We ran LAK on rhombohedral perovskite KNbO3 ((0001) biaxial strain, ε = -1%) and found that its energy relative to the unstrained structure is 2.764 meV per atom and its average in-plane normal stress (+ tensile, − compressive) is -2.853 GPa. We ran DFT-r2SCAN on α-WO3 [P4/ncc] (ε_[110] = -1.5%, uniaxial) and found that its mean ε_trans is -0.131 %.